compound & symmetry & theory & result \\
\hline
TlC4F & P1 & r²SCAN & density 5.09 g/cm³; decomposition energy (negative if stable) 32 meV atom⁻¹; cohesive energy of the solid 6.17 eV atom⁻¹ \\
Li$_{3}$Ni$_{2}$Cr$_{3}$S$_{8}$ & P$\bar{3}$m1 & r²SCAN+rVV10 & maximum local magnetic moment 2.75 μ_B; magnetisation μ$_{0M}$ 0.44 T \\
gold trichloride & P2$_{1}$/c & HSE06 & theoretical bandgap energy 2.35 eV \\
KAtF$_{4}$ & I4/mcm & PBE0 & theoretical direct gap E$_{g}$^dir 4.89 eV; density 4.41 g/cm³; decomposition energy (negative if stable) 36 meV atom⁻¹ \\